Computed values

With PBEsol ΔSCF on HSE06 geometries, we obtain for a Hf atom (bonded to 6 O at 2.03 to 2.58 Å and 1 N at 2.14 Å; bonded to the added N; 0.8 Å into the orthorhombic Hf0.5Zr0.5O2 from the interface) at an O vacancy with added N (charge +1; 0.6 Å into the orthorhombic Hf0.5Zr0.5O2 from the interface) in a stack of o-phase Hf0.5Zr0.5O2(100) on an amorphous SiO2 layer (remark: atoms' shifts narrowly missed their lab check; one small model of the interface; the alloy is an ordered stand-in; includes a wider rearrangement of the stack; the frozen core made Hf's shifts 21% too large in test molecules) a ΔBE Hf 4f vs. the mean reference line in pristine orthorhombic Hf0.5Zr0.5O2 of 0.22 eV, an initial-state effect on the Hf 4f core-level shift relative to the mean Hf 4f line of defect-free orthorhombic Hf0.5Zr0.5O2 of 0.19 eV and a final-state relaxation contribution to the Hf 4f binding energy shift relative to the average for atoms inside pristine orthorhombic Hf0.5Zr0.5O2 of 0.03 eV.
With r2SCAN ΔSCF on HSE06 geometries, we obtain for a Hf atom (bonded to 5 O at 2.00 to 2.07 Å; 2.7 Å from the defect's centre; 2.1 Å into the amorphous HfO2 from the SiO2/HfO2 interface nearest the channel's lower face) at interstitial H (charge +1; 2.4 Å into the amorphous HfO2 from the SiO2/HfO2 interface nearest the channel's lower face) in a stack of HfO2/SiO2 on Si(110) (remark: atoms' shifts narrowly missed their lab check; one small model of the interface; without the defect, a final state kept from drawing electrons into an empty level; a final state kept from drawing electrons into an empty level; the frozen core made Hf's shifts 21% too large in test molecules) a Hf 4f BE shift vs. the same atom without the defect of 0.64 eV.